Within DFT (r2SCAN), the Mn_i defect in monoclinic hafnium dioxide (remark: this charge state isn't settled) is found to have a distance from the Mn atom to its nearest neighbour, O (charge +1) of 1.94 Å.